First-principles data

monoclinic In2GaAl3Sb2As4 in Cm was studied in GGA-PBEsol, where its energy of formation equals -0.23 eV/atom.

A neutral copper antisite on the silicon site (Cu_Si) (10-fold site) in rhombohedral CoCuSi4 in R-3m (24-atom cell, chemical potentials of the pure elements) was studied in PET-OMat-S (machine-learned potential), where its defect formation energy equals 0.13 eV.